Computed values

When rhombohedral Ti₇VC₄ (R3m, #160) is calculated with PBEsol, the lowest optical phonon at the zone centre (negative if imaginary) is 205.9 cm⁻¹.
We ran PET-MAD-S 1.6 (machine-learned potential) on tetragonal NbWV₂Ge₂ (P4mm, #99) and found that its lowest optical phonon at the zone centre (negative if imaginary) is 94.28 cm⁻¹.
When triclinic ordered RuAl₀.₇₅In₂.₂₅ (P1, #1) ((001) plane strained biaxially by +2.4%, remaining dimensions unchanged) is calculated with SevenNet-l3i5 (machine-learned potential), the lowest optical phonon at the zone centre (negative if imaginary) is 37.02 cm⁻¹.
When rhombohedral Sr₂SI₂ (R3̄m, #166) is calculated with vdW-DF-cx, the lowest optical phonon at the zone centre (negative if imaginary) is 47.77 cm⁻¹.
We ran PET-OMat-S (machine-learned potential) on monoclinic Sc₄TiVNi₆ (C2/m, #12) and found that its lowest optical phonon at the zone centre (negative if imaginary) is 32.63 cm⁻¹.
When tetragonal Zr₃Sc₂Zn (P4/mmm, #123) is calculated with r²SCAN, the lowest optical phonon at the zone centre (negative if imaginary) is 70.36 cm⁻¹.
When trigonal TlPbGaF₆ (P3, #143) is calculated with r²SCAN, the lowest optical phonon at the zone centre (negative if imaginary) is 57.84 cm⁻¹, the mean electronic relative permittivity is 2.892, the long-wavelength refractive index (mean over directions) is 1.701 and the birefringence (extraordinary less ordinary index) is -0.064.
We ran PET-OMat-S (machine-learned potential) on TaCr2Mn (F-43m) and found that its lowest optical phonon at the zone centre (negative if imaginary) is 221.2 cm⁻¹.
When HfCoCuSi2 (I-4m2) is calculated with MACE-MPA-0 (machine-learned potential), the lowest optical phonon at the zone centre (negative if imaginary) is 101.3 cm⁻¹.
When CaAg2P (Cm) is calculated with HSE06, the lowest optical phonon at the zone centre (negative if imaginary) is 51.07 cm⁻¹.
We ran HSE06 on rhombohedral GeTe (-1% axial strain in the [11̄00] direction) and found that its lowest optical phonon at the zone centre (negative if imaginary) is 106.6 cm⁻¹.
When orthorhombic TiPdCu₂ (Pmmn, #59) is calculated with MACE-MPA-0 (machine-learned potential), the lowest optical phonon at the zone centre (negative if imaginary) is 97.20 cm⁻¹.